Calculated properties

DFT (r2SCAN) run on Nb3Pb2AgO10 (space group Imm2) finished: electron self-trapping energy = 0.01 eV, self-trapped electron level depth = 0.49 eV
DFT (r2SCAN) run on Ru8Tl7O28 (space group R-3m) finished: shear modulus = 76 GPa, Young's modulus of elasticity = 196 GPa